First-principles data

When Al-doped t-Hf0.5Zr0.5O2 (P42/nmc) with 6.25% cation substitution, 1.56% charge-compensating and 1.56% uncompensated O vacancies per O site (unstressed, disorder represented by a single Hf15Zr15Al2O62 quasirandom cell) is calculated with r²SCAN+rVV10 (remark: this method missed its lab check), the energy relative to the polar orthorhombic Pca2_1 phase is 22.2 meV per formula unit.
We ran transition-state theory on optB88-vdW//r²SCAN+rVV10 (no better than guessing on published processes) on the initial uptake of tricarbonyl(trimethylenemethane)ruthenium after the inhibitor (dimethylamino)trimethylsilane (100 Pa; a layer with a one-molecule gap in each cell wherever it stays) on bare Ru(0001) versus 4H-SiC(0001), with one OH on each top Si atom (at 10 Pa precursor) (remark: r2SCAN+rVV10 missed its lab check on sticking probabilities; first steps on ideal surfaces, not a film's selectivity; this approach missed its lab check on selectivity; uptake on Ru(0001) may be too high; uptake on hydroxylated SiC may be too high) and found that its lg of the uptake rate on Ru(0001) relative to that on hydroxylated SiC, at 150 °C is 18.7, its lg of the uptake rate on Ru(0001) relative to that on hydroxylated SiC, at 250 °C is 15.8 and its lg of the uptake rate on Ru(0001) relative to that on hydroxylated SiC, at 350 °C is 13.9.
When the etch reaction LiF(s) + PMe3(g) → LiF(PMe3)(g) of bulk LiF [Fm-3m] is calculated with HSE06-D3(BJ)//r²SCAN+rVV10 (remark: only r2SCAN+rVV10 has a lab check's verdict), the total reaction energy per atom removed is 2.36 eV.
We ran ωB97M-V/C-PCM//B3LYP-D4 on Si–Si oxidation by HO2⁻(aq) in silicon modeled as the SiH(SiH3)F-SiH3 cluster (explicit solvation by 3 extra waters, 1 molar etchant, oxidation in more than one elementary step) (remark: this method missed its lab check) and found that its Gibbs energy change ΔG for forming the prereaction complex from the separated reactants at 25 °C is 11.7 kJ/mol, its free-energy difference at 25 °C (first intermediate, an adduct, minus separated reactants) is 6.7 kJ/mol, its Gibbs energy of the second transition state relative to the separated reactants (Si-O forms and Si-O breaks, 25 °C) is 10.2 kJ/mol, its Gibbs energy of the second intermediate relative to the separated reactants (with the bond whole, 25 °C) is -6.2 kJ/mol, its Gibbs energy of the third transition state relative to the separated reactants (Si-O forms and Si-O breaks, 25 °C) is 13.1 kJ/mol and its Int3 adduct free energy vs. free reactants (25 °C) is -40.6 kJ/mol.